Simulation summary

We ran optB88-vdW+U on HfTa2TiO8 in Cmm2 and found that its electronic DOS in a window of about ±0.4 eV centered on the Fermi energy is 0.306 states/eV per atom, its spin polarization P close to the Fermi level is 33.43 % and its highest spin moment of any atom is 1.035 μ_B.

We ran vdW-DF-C09 on Lu2VAsS8 in I-4m2 and found that its hole effective mass (harmonic mean over directions) is 1.100 m₀.

We ran LDA on a neutral Al-on-As antisite defect (site 6 of 7) in Al8As7Sb in Pm (vs. pure elements, 32 atoms/cell) (remark: doubtful: it includes the strain energy of another functional's geometry) and found that its defect formation enthalpy ΔHf is 3.50 eV.

We ran optB88-vdW on AgP2BiSe6 in P21 (remark: doubtful) and found that its average electron effective mass is 1.06 m₀.

When the TiNbN2(11-20) surface in P3m1 (t_film = 4.8 Å) is calculated with PBE, the surface formation energy is 1.26 J m⁻².

We ran PBEsol on a Sn-on-Ge substitution (next to 4 Ge) in SiGe in R-3m (1 of 16 replaced) and found that its substitutional energy is 0.46 eV.

We ran PBE+D3(BJ) on a neutral In-on-Ga antisite (site 1 of 3) in InGaAs2 in P1 (24-atom cell, from the pure elements) (remark: doubtful: it includes the strain energy of another functional's geometry) and found that its defect formation enthalpy ΔHf is 0.43 eV.

When the neutral O self-interstitial in anatase (titanium dioxide) (simulation box of 30 atoms) is calculated with PBEsol, the maximum displacement of a host atom from its unrelaxed position is 0.697 Å.

We ran rev-vdW-DF2 on a Cl-on-Se substitution in WMoSeTe3 in P3m1 (1 of 4 replaced) and found that its unit-cell edge length a is 3.477 Å, its c-axis length is 13.75 Å, its mean distance between the dopant and its 3 nearest neighbours is 2.523 Å and its relative change in volume per atom is -0.390 %.

We ran PBE on a neutral Ga vacancy defect (site 1 of 3) in InGaP2 in Cm (vs. pure elements, 36 atoms/cell) and found that its defect formation enthalpy ΔHf is 4.09 eV.

When Ba2ZnTeO6 in Fm-3m is calculated with PBEsol+U, the atomic volume is 13.2 Å³ per atom.

We ran PET-OMat-S (machine-learned potential) on the neutral In self-interstitial in magnesium indium selenide in R-3m (vs. pure elements, 28 atoms/cell) (remark: doubtful: it includes the strain energy of another functional's geometry) and found that its defect formation enthalpy ΔHf is 1.41 eV.

We ran LDA on Cd6S5Se in Cm and found that its calculated maximum gap around the Fermi energy is 0.737 eV and its calculated highest occupied to lowest unoccupied eigenvalue gap is 0.737 eV.

When the Ga2AlAs3(010) surface in Imm2 (t_film = 18.3 Å) is calculated with r²SCAN+D3(BJ), the ionization energy is 5.38 eV.

When the InAl2N3(11-20) surface in P3m1 (t_film = 8.1 Å) is calculated with HSE06@PBE, the electron affinity is 3.90 eV.

We ran PBE on the Co2NiSi6(100) surface in I4/mmm (t_film = 7.6 Å) and found that its surface formation energy is 1.58 J m⁻².

We ran PET-OMat-S (machine-learned potential) on a neutral P vacancy defect (site 2 of 2) in Al6P5N in P31m (vs. pure elements, 36 atoms/cell) and found that its defect formation enthalpy ΔHf is 3.73 eV.

When the gallium nitride(11-20) surface in R-3m (t_film = 9.4 Å) is calculated with PBE+D3(BJ) (remark: doubtful: it includes the strain energy of another functional's geometry), the surface formation energy is 1.95 J m⁻².

When a neutral Zr vacancy (site 2 of 2) in Zr2GeSiO8 in I-4 (24-atom cell) is calculated with PBE0, the calculated maximum gap around the Fermi energy is 2.582 eV, the calculated highest occupied to lowest unoccupied eigenvalue gap is 0.000 eV, the net spin magnetisation per cell is 4 μ_B and the highest spin moment of any atom is 0.686 μ_B.

We ran PET-MAD-S 1.6 (machine-learned potential) on the Nb2VN3(100) surface in Pmn21 (t_film = 4.4 Å) and found that its surface formation energy is 3.20 J m⁻².

We ran WC on the neutral Al self-interstitial in InAlPAs in Pmm2 (vs. pure elements, 32 atoms/cell) (remark: doubtful: it includes the strain energy of another functional's geometry) and found that its defect formation enthalpy ΔHf is 3.61 eV.

When the (010) surface of MgZn2SeTe2 in Imm2 (6.4 Å film) is calculated with PBEsol, the electron affinity is 3.76 eV.

We ran r²SCAN+SOC on a (11-20)-oriented film of niobium nitride (thickness ≈ 8 Å) and found that its calculated band gap is 0.00 eV.

When MgCd4STe4 in Cm is calculated with HSE06@PBE, the calculated maximum gap around the Fermi energy is 1.565 eV and the calculated highest occupied to lowest unoccupied eigenvalue gap is 1.565 eV.